{"compound": "AlN(0001) with 3/4 ML of F (1 ML = one per top-layer Al atom)", "system": "surface Al atom (bonded to 3 N and 2 F; 1.7 Å below the adsorbate-free surface's top heavy atom) beside reacted SiCl4 (split into Cl3Si (on F) and Cl (on Al)), 1.00 nm⁻² coverage", "method": "HSE06 ΔSCF on r2SCAN+rVV10 geometries", "remark": "its lab check passed, but had no case like this; the slab has an unscreened polarization field; the slab's own field lowers the top's lines by roughly 0.55 eV against the substrate's; its calibration, in a metal, may not carry over; other products may be lower", "Al 2p3/2 BE (vs. E_vac of the adsorbate-free surface, one-point calibration to experiment) [eV]": 80.99}
{"compound": "a-SiO2 slab with 4.1 surface OH per nm²", "system": "reaction O-H* + Hf(NMe2)4 → O-Hf(NMe2)3* + HNMe2 (Hf(NMe2)4 = tetrakis(dimethylamido)hafnium) at a full inhibitor layer of 2,2,6,6-tetramethyl-3,5-heptanedione (enol) (bound by Hthd + OH* → C11H19O2* + H2O; 1.4 per nm²), supercell area 1.45 nm², p_gas = 10 Pa", "method": "transition-state theory on r2SCAN+rVV10", "remark": "not checked against measurements; from a constrained structure, not a true saddle; one patch of a glass that a learned potential made; the reference layer relaxed to a lower form; the slab has a lower form; with estimated vibrations", "activation energy of the reaction from the adsorbed state, from the local Arrhenius slope at 250 °C [eV]": 1.23, "log10 A (s⁻¹), reaction from the adsorbed state, 250 °C": 9.9, "log10 of the first-order rate constant for reaction of the adsorbed species, in s⁻¹, at 250 °C": -1.9, "lg(k_rev/s⁻¹), T = 250 °C": 4.1, "log10 of the reaction probability at 250 °C": -13.5}
{"compound": "gas-phase reaction Hf(CH3)2Cp2 + SiH(OSiH3)3 → HfH(CH3)Cp2 + Si(CH3)(OSiH3)3", "system": "second reactant: a molecular model of a hydride; surface modeled: silica", "method": "transition-state theory with Eckart tunneling on PW6B95-D3(BJ)//ωB97X-D3(BJ)", "remark": "not checked against measurements", "log10 k_HPL at 100 °C (k in cm³/molecule/s)": -25.4, "log10 k_HPL at 200 °C (k in cm³/molecule/s)": -23.8, "log10 k_HPL at 300 °C (k in cm³/molecule/s)": -22.7, "log10 k_HPL at 400 °C (k in cm³/molecule/s)": -21.9}
{"compound": "a free-standing (111) film of 5 cation layers cut from monoclinic (P21/c) ZrO2", "system": "with 6 H2O taken up on each face per 49 Å² cell", "method": "r2SCAN+rVV10", "remark": "this method missed its lab check", "surface energy (mean of both faces, relative to the crystal and free H2O at 0 K) [J m-2]": -0.7, "integral adsorption energy per H2O, starting from the uncovered film (negative for exothermic uptake) [eV]": -1.150}
{"compound": "neutral Ar atom interacting with a neutral Ga atom in vacuum", "system": "CM-frame energies, classical scattering off the repulsive wall of the lowest electronic state found", "method": "scalar-relativistic PBE0", "remark": "not checked against measurements", "σm at 100 eV [Å²]": 3.59, "σm at 300 eV [Å²]": 2.03, "σm at 1000 eV [Å²]": 1.03, "σm at 3000 eV [Å²]": 0.500}
{"compound": "Si-I", "system": "carbon interstitial adjacent to the nitrogen interstitial, charge 0, spin 1/2, about Cs symmetry, nucleus: Si with 4 Si at 2.33 to 2.36 Å, 5.14 Å from the atom with the most spin, mean of 2 alike", "method": "DD-PBE0 on HSE06 geometries", "remark": "the isotropic part lacks core polarization", "²⁹Si a_iso [MHz]": -15.2, "anisotropic ²⁹Si hyperfine constant b (A∥ = a + 2b) [MHz]": -1.88}
{"compound": "bare (100) face of TiN", "system": "reaction Ru(tmm)(CO)3 → Ru(tmm)(CO)2* + CO* (Ru(tmm)(CO)3 = tricarbonyl(trimethylenemethane)ruthenium) at a full inhibitor layer of 1-hexyne (bound by BuCCH → C6H9* + ½ H2; 5.6 per nm²), supercell area 1.78 nm², p_gas = 10 Pa", "method": "transition-state theory on optB88-vdW//r2SCAN+rVV10", "remark": "not checked against measurements; a higher saddle may lie on the way; a spectator ligand has slipped on or left its metal; an unconfirmed saddle; its electronic state is in doubt; the inhibitors move aside, over an unknown barrier; with estimated vibrations", "activation energy of the reaction from the adsorbed state, from the local Arrhenius slope at 250 °C [eV]": 2.63, "log10 of the first-order rate constant for reaction of the adsorbed species, in s⁻¹, at 250 °C": -14.1, "log10 of the one-way (forward) rate per site in s⁻¹ at 250 °C, with no reverse reaction": -23.6}
{"compound": "As dangling bond (backed by two Ga and one As) near the interface of Al2O3 on As-terminated GaAs(001)", "system": "1.2 Å into the GaAs from interface 1, the upper As-terminated (001) face of GaAs against Al2O3, total charge +1, reaction: As-H + H in a bond of the channel → bare As + H2", "method": "HSE06", "remark": "one path at one site in one model; the bonds that change differ from those named; an end point may not be fully relaxed; not checked against measurements", "EIS relative to isolated DB⁰ + H2(g) + h⁺ at the GaAs VBM [eV]": -0.56, "final-state energy minus the summed energies of the lone neutral dangling bond, gas-phase H2 and a hole at the GaAs valence band edge [eV]": 0.93}
{"compound": "fcc Cu(111) / fcc Ir(111) interface", "system": "listed from the bottom up, coherent, strained by up to 3.8%, close-packed rows parallel", "method": "PBEsol + Landauer transport", "remark": "the same calculation in r2SCAN missed its lab check; an idealized interface", "areal resistance [fΩ m²]": 0.437, "mean probability of electron backscattering into the lower Cu for incidence from that side [%]": 20.2, "average probability that an electron coming from the upper Ir is reflected [%]": 56.7, "areal Landauer conductance [×10¹⁵ S/m²]": 0.8798}
{"compound": "O-vacancy defect near the interface of an amorphous HfO2 film on amorphous InGaZnO4", "system": "d = 6.4 Å from interface 1 into a-InGaZnO4, first shell 1 Ga / 2 In / 1 Zn", "method": "HSE06", "remark": "one site in one model", "net magnetic moment (spin only) in charge state 0 [μB]": 0.00, "shortest distance between neighboring atoms across the vacancy, Ga-Zn, charge state 0 [Å]": 2.71}
{"compound": "gallium zinc oxide (amorphous, 1 Ga per 2 Zn)", "system": "Zn atom (bonded to 4 O; 3.48 Å from the defect) at an O vacancy (charge +2; the missing O was bonded to 2 Ga and 2 Zn; nearest metals Zn at 1.6 Å, Zn at 2.1 Å, Ga at 2.4 Å, Ga at 2.9 Å and Zn at 3.1 Å)", "method": "r2SCAN", "remark": "not checked against measurements; a learned potential made the glass; includes a lasting rearrangement of the glass; without the cell's charged background, about 0.2 eV higher per unit of positive charge; with the core hole its sign may differ", "Zn 1s binding energy shift in the initial-state approximation, relative to the Zn mean in the pristine film [eV]": 0.34, "initial-state chemical shift of the Zn 1s XPS binding energy from the same atom's defect-free value [eV]": 0.20}
{"compound": "ZnInGaO4", "space_group": "R3m", "system": "antimony substituting for gallium, ordered model, q = 0, defect density 1e20 cm⁻³, orientational average", "method": "r2SCAN + T-matrix and Boltzmann transport", "remark": "this method missed its lab check; the real, disordered material conducts heat much less well; rough, as an atom is too loosely held to be harmonic", "kL (T = 300 K, boundary scattering length 20 nm) [W/m-K]": 4.75, "kL (T = 300 K, boundary scattering length 100 nm) [W/m-K]": 7.46, "kL (T = 300 K, boundary scattering length 1000 nm) [W/m-K]": 10.6}
{"compound": "the reaction SiF3CH3* → SiF2CH3* + F* on Ni/Si-terminated NiSi(111)", "method": "harmonic transition-state theory on r2SCAN+rVV10//rev-vdW-DF2", "remark": "the same calculation in rev-vdW-DF2 missed its lab check on barriers", "log10 k_fwd (s⁻¹) at 200 °C": 3.2, "log10 k_fwd (s⁻¹) at 300 °C": 4.7, "log10 k_fwd (s⁻¹) at 400 °C": 5.7, "lg(k_rev/s⁻¹) at 300 °C, site-normalised, unit coverages": -3.5, "log10 of the probability of reaction per surface impingement from the gas at 300 °C": -8.0}
{"compound": "Hf0.5Zr0.5O2 (polar orthorhombic, Pca2_1) co-doped with La on 3.12% and Ga on 3.12% of cation sites, with charge-compensating vacancies on 1.56% of the O sublattice", "system": "no applied stress, one SQS realization with cell contents Hf15Zr15LaGaO63", "method": "HSE06", "remark": "not checked against measurements", "a-axis length [Å]": 5.259, "b-axis lattice constant [Å]": 5.042, "unit-cell edge c [Å]": 5.096}
{"compound": "Ga2O3 with an amorphous structure", "system": "O atom (bonded to 3 Ga; to 4 Ga without the defect; 3.91 Å from the defect) at an O vacancy holding one H (charge -1; as H on metal; the missing O was bonded to 4 Ga; nearest metals Ga at 1.2 Å, Ga at 1.5 Å, Ga at 3.2 Å, Ga at 3.4 Å and Ga at 3.4 Å)", "method": "LAK on r2SCAN geometries", "remark": "such values missed their lab check; a learned potential made the glass; metals trap two of the electrons, and in HSE06 such forms are almost never as stable as charge +1", "electric quadrupole coupling constant C_Q of the O-17 nucleus [MHz]": 4.13}
{"compound": "B3 AlSb", "system": "tin substituting for aluminum, defect charge +1, carrier-phonon scattering not included", "method": "HSE06 (partly with r2SCAN force constants) + T-matrix and Boltzmann transport", "remark": "the same calculation in r2SCAN missed its lab check on dopants that give free carriers; the defect's scattering is probably a little low", "lattice thermal conductivity at 300 K for a defect concentration of 1 × 10¹⁷ cm⁻³ [W/m-K]": 68.5, "κph (T = 300 K, n_def = 1 × 10¹⁸ cm⁻³) [W/m-K]": 67.4, "lattice thermal conductivity (LTC) with 1 × 10^19 defects/cm^3 at T = 300 K [W/m-K]": 59.0, "κL at 300 K with 1 × 10²⁰ defects/cm³ [W/m-K]": 33.5, "κph (T = 300 K, n_def = 1 × 10²¹ cm⁻³) [W/m-K]": 12.5}